DFT results

Formula, Case, Theory, Remark, Nuclear quadrupole coupling constant C_Q of ¹⁷O [MHz]
non-crystalline InGaZnO4, "O atom (bonded to 3 In and 1 Ga; 3.19 Å from the defect) at interstitial H (charge +1; as a hydroxyl; nearest metals Zn at 2.3 Å, Zn at 2.3 Å, Zn at 2.5 Å, In at 2.6 Å and Ga at 2.9 Å)", LAK on r2SCAN geometries, such values missed their lab check; a learned potential made the glass, 1.86